Simulation summary

Calculations on a freestanding sheet of TiCl<sub>2</sub> (C2/m) (number of layers: 2) with r2SCAN+D3(BJ) yield a cleavage energy of 0.30 J/m².
Calculations on the (010) surface of Nb2VSe4 (C2/m) (5.2 Å film) with DFT-PBEsol (remark: not the ground state) yield a density of states within about 0.2 eV of the Fermi level of 0.609 states/eV per atom, a spin polarisation near the Fermi level of 26.69 % and a largest spin moment on one atom of 1.972 μB.
Calculations on a Zn substitutional on P in a sheet of AgP<sub>2</sub>VS<sub>6</sub> (site fraction 1/4) with N12-SX (remark: not the ground state; doubtful) yield an electron affinity of 5.59 eV.
Calculations on a freestanding sheet of GeS with DFT (LDA) (remark: doubtful) yield an ionization energy of 6.67 eV.
With DFT (r2SCAN), we obtain for a neutral native Tl interstitial in Tl<sub>3</sub>CoCl<sub>5</sub> (I4/mcm) (periodic cell with 36 atoms) a net spin moment of the cell of 11 μB and a largest spin moment on one atom of 2.429 μB.
With BEEF-vdW, we obtain for the (1 0 1) face of Co<sub>2</sub>Cu<sub>2</sub>Al (I4/mmm) (8.2 Å thick film) a density of states within about 0.2 eV of the Fermi level of 0.967 states/eV per atom, a spin polarisation near the Fermi level of -56.46 % and a largest spin moment on one atom of 1.523 μB.
With r2SCAN+D3(BJ), we obtain for the (001) surface of ScSbO4 (P21/c) (10.5 Å film) an ionization energy of 7.13 eV.
Calculations on a Sn substitutional on Al in ScAl<sub>2</sub>N<sub>3</sub> (I-4m2) (site fraction 1/10) with TASK (remark: doubtful: the moment doesn't fit the electron count, so bands are partly filled on this k-mesh) yield a net spin moment of the cell of 0.777 μB and a largest spin moment on one atom of 0.076 μB.
With DFT-PBEsol, we obtain for the (1 0 0) face of TiWCu (P4/nmm) (6.3 Å thick film) a density of states within about 0.2 eV of the Fermi level of 1.075 states/eV per atom.
With DFT-PBEsol, we obtain for a substitutional Hf dopant in Li (Immm) (site fraction 1/48) a lattice constant a of 3.046 Å, a lattice constant b of 3.028 Å, a lattice constant c of 4.322 Å, a mean distance from the doped site to its 12 nearest neighbours of 3.034 Å and a change in volume per atom of -1.300 %.
With hybrid DFT (HSE06), we obtain for a neutral Au vacancy in Mg<sub>8</sub>AuAl<sub>2</sub> (Immm) (pure-element reservoirs, 44-atom supercell) (remark: doubtful: it includes the strain energy of another functional's geometry) a formation energy of 2.00 eV.
Calculations on ordered PbS<sub>0.25</sub>Se<sub>0.25</sub>Te<sub>0.5</sub> (P2/m) with DFT (r2SCAN) yield a lattice constant a of 7.713 Å, a lattice constant b of 4.460 Å and a lattice constant c of 7.725 Å.
With GAM, we obtain for Fr2Se (Fm-3m) a bulk modulus of 11 GPa.
Calculations on Bi substituting for Sn (site 6 of 6) in Sn6CGe5 (P1) (1 in 12) with DFT-PBEsol yield a lattice constant a of 4.258 Å, a lattice constant b of 7.296 Å, a lattice constant c of 11.13 Å, a mean distance from the doped site to its 2 nearest neighbours of 2.670 Å and a change in volume per atom of 1.230 %.
Calculations on Mg<sub>2</sub>Au<sub>3</sub>Ag<sub>2</sub>Hg<sub>2</sub> (Cm) with MACE-MPA-0 (machine-learned potential) yield an elastic Debye temperature of 156.5 K.
Calculations on ordered W<sub>0.25</sub>Mo<sub>0.75</sub>Ru<sub>3</sub> (P-6m2) with DFT (r2SCAN) yield a density of states within about 0.4 eV of the Fermi level of 0.969 states/eV per atom.
With optB88-vdW, we obtain for the (1 0 0) face of trirutile LiNbWO<sub>6</sub> (9.4 Å thick film) an electron affinity of 4.84 eV.
With DFT (r2SCAN), we obtain for SrZnSbF (P4/nmm) a lattice constant a of 4.297 Å and a lattice constant c of 9.460 Å.
With PET-OMat-S (machine-learned potential), we obtain for VNi3RuSi3 (I212121) a bulk modulus of 192 GPa.
With r2SCAN+D3(BJ), we obtain for HfPt<sub>2</sub>S<sub>2</sub>Se<sub>4</sub> (C2/m) a formation energy of -0.86 eV per atom.
Calculations on the (0 1 0) face of Ni<sub>3</sub>Cu<sub>7</sub> (C2/m) (7.1 Å thick film) with MS-PBEl yield a density of states within about 0.2 eV of the Fermi level of 0.761 states/eV per atom.
Calculations on a neutral In vacancy (site 2 of 4) in ordered In<sub>0.8</sub>Al<sub>0.2</sub>N (Cm) (periodic cell with 30 atoms) with DFT-PBEsol yield a calculated gap between filled and empty levels of 0.103 eV.
With HSE12, we obtain for Y<sub>2</sub>Ni<sub>2</sub>Sn (Immm) a density of states within about 0.2 eV of the Fermi level of 0.368 states/eV per atom.
With PET-MAD-S 1.6 (machine-learned potential), we obtain for Zr2TiZn3 (P4/mmm) a formation energy of -0.30 eV per atom.